Calculations on the H interstitial in monoclinic lanthanum tantalum oxide (LaTa3O9) (C2/m, no. 12) (growth conditions most conducive to defect formation) with r2SCAN with HSE06 band edges yield a charge-state +1 formation energy (EF at the VB maximum) of -2.43 eV, a charge-state 0 formation energy (EF at the VB maximum) of 1.36 eV and a charge-state -1 formation energy (EF at the VB maximum) of 5.54 eV.